| compound | theory | remark | result |
|---|---|---|---|
| marcasite-type NiSb2(010) deposited on tetragonal SrMoO4(001) | r2SCAN+rVV10 | this method failed a lab check: work of separation | work of separation 0.29 J/m² |
| P42/mnm MoO2(100) on P63mc ZnS(10-10) [4H polytype] | r2SCAN+rVV10 | - | shortest distance across 1.99 Å; interface dipole -0.29 eV |